- monoclinic hafnium oxide, lanthanum-lithium pair (La_{Hf}–Li_{i}), charge 0, atom: O with 1 Li at 1.97 Å, 2 Hf at 2.00 to 2.09 Å, 1 La at 2.28 Å and 1 O at 2.56 Å, 2.0 Å from the defect: r2SCAN O Bader charge q (ground state) -1.33 e, Δq_Bader(O) relative to the pristine bulk -0.04 e